- In₄Al₂NP₅ (Pm), Si at the Al position (SiAl) (site 2 of 2), sublattice concentration 1/4: DFT-r2SCAN substitutional energy 1.65 eV
- triclinic bismuth tantalate, Cr at the Bi position (CrBi) (site 1 of 2), sublattice concentration 1/4: DFT-r2SCAN substitutional energy -1.34 eV
- PbZr3O7 (P21/m), P substituting for O (site 6 of 7), 1 in 28: SevenNet-l3i5 (machine-learned potential) substitutional energy 6.44 eV
- Co₇Ga (Fm-3m), Sn at the Ga position (SnGa), sublattice concentration 1/4: PET-OMat-S (machine-learned potential) substitutional energy 0.98 eV
- RbNaMg₂Bi₂ (P4mm), Be at the Mg position (BeMg), sublattice concentration 1/8: DFT-PBEsol substitutional energy 1.61 eV
- Ti2Rh (I4/mmm), Sn substituting for Ti, 1 in 18: DFT-PBEsol substitutional energy 0.15 eV
- YNbNi₂Sn₂ (R3m), Ca at the Y position (CaY), sublattice concentration 1/4: DFT (LDA) (remark: doubtful: it includes the strain energy of another functional's geometry) substitutional energy 1.16 eV
- magnesium aluminate spinel, Hg at the Al position (HgAl), sublattice concentration 1/16: DFT-HSE06 (remark: doubtful: it includes the strain energy of another functional's geometry) substitutional energy 10.56 eV
- K₂YScTe₄ (P2/m), I at the Te position (ITe) (next to 3 K, 1 Sc and 2 Y), sublattice concentration 1/16: PET-MAD-S 1.6 (machine-learned potential) substitutional energy 0.02 eV
- C54-titanium disilicide, Er at the Ti position (ErTi), sublattice concentration 1/12: DFT-PBEsol substitutional energy 2.02 eV
- Co₂HfSi₂ (I4/mmm), Zn at the Co position (ZnCo), sublattice concentration 1/10: SevenNet-0 (machine-learned potential) substitutional energy 1.46 eV
- Ga₂Te₅ (digallium pentatelluride) (I4/m), Ag at the Ga position (AgGa), sublattice concentration 1/8: SevenNet-0+D3(BJ) (machine-learned potential) substitutional energy 0.98 eV
- Ba2Ti6O13 (C2/m), La substituting for Ti (site 3 of 3), 1 in 12: DFT-r2SCAN substitutional energy 0.29 eV
- wadsleyite (Mg2SiO4) (Imma), Ag substituting for Si, 1 in 8: rMS-RPBEl (remark: doubtful: it includes the strain energy of another functional's geometry) substitutional energy 11.06 eV
- Nb₃Si₂ (P4/mbm), Sn at the Nb position (SnNb) (4-fold site), sublattice concentration 1/18: DFT-r2SCAN substitutional energy 2.15 eV
- NbMoSe2Te2 (P-6m2), Fe substituting for Nb, 1 in 4: MACE-MPA-0 (machine-learned potential) (remark: doubtful: it includes the strain energy of another functional's geometry) substitutional energy 2.58 eV
- CuSi₂P₃ (Cc), Se at the P position (SeP) (site 2 of 3), sublattice concentration 1/18: DFT (LDA) (remark: doubtful: it includes the strain energy of another functional's geometry) substitutional energy 0.85 eV
- Ti₂MoCu (P4/mmm), Mn at the Ti position (MnTi), sublattice concentration 1/16: WC (remark: doubtful: it includes the strain energy of another functional's geometry) substitutional energy 0.84 eV
- Ba₂V₃O₉ (P2₁), Sr at the Ba position (Sr_Ba) (10-fold site), sublattice concentration 1/4: DFT-HSE06 (remark: doubtful: it includes the strain energy of another functional's geometry) substitutional energy 0.17 eV
- BaAgAlH₆ (F-43m), Cd at the Al position (CdAl), sublattice concentration 1/4: DFT-PBEsol (remark: doubtful) substitutional energy 1.18 eV
- C14 HfMn₂ (P6₃/mmc), vanadium at the Hf position, sublattice concentration 1/12: DFT-PBEsol (remark: doubtful: the cells may be in different spin or electronic states, so their differences needn't come from the stated change) substitutional energy 0.74 eV
- YbAu4 (C2/m), Li substituting for Au, 1 in 24: DFT-PBEsol substitutional energy -0.45 eV
- cotunnite hafnium oxide (Pnma), Ag at the Hf position (AgHf), sublattice concentration 1/8: mBEEF (remark: doubtful: it includes the strain energy of another functional's geometry) substitutional energy 12.85 eV
- Y₃Zn₉Al₂ (C2/m), Cd at the Al position (CdAl), sublattice concentration 1/4: DFT-HSE06 (remark: doubtful: it includes the strain energy of another functional's geometry) substitutional energy 0.35 eV